Simulation summary

## α-cristobalite SiO2(101) with 4.9 single silanols per nm², band of the O-H stretch of weakly hydrogen-bonded OH bonded to Hf and Si (one mode per cell) at the reacting site after the step O-HfI3* + H2S → O-HfI2(SH)* + HI (earlier: HfI4 binds at O-H and loses I as HI), 1.6 nm² cell
r²SCAN+rVV10 results
remark: the product may have lower forms
average length of the stretching bonds: 0.975 Å
k_∥ (Cartesian, interatomic, along the bond): 44.2 eV/Å²
hydrogen-to-oxygen distance in the hydrogen bond: 2.38 Å